Simulation summary

rev-vdW-DF2 gives Ni(CH$_3$N(CH$_2$)CH$_2$CH$_2$N(CH$_3$)CH$_3$)Cl$_2$(ads) on Ni$_2$Al$_3$(10$\bar{1}$1) (Al termination) a net Bader charge of the adsorbate of -3.49 e, a work function change upon adsorption at one adsorbate per 1.93 nm² of -0.43 eV and a largest harmonic frequency of the adsorbed species of 3057 cm^-1.
rev-vdW-DF2 gives cyclo[C(CH$_2$)CHCCHCH] ring on Al-terminated D0₂₃-structured ZrAl$_3$(110) a net Bader charge of the adsorbate of -2.27 e, a work function change upon adsorption at one adsorbate per 1.47 nm² of -0.10 eV and a largest harmonic frequency of the adsorbed species of 3104 cm^-1.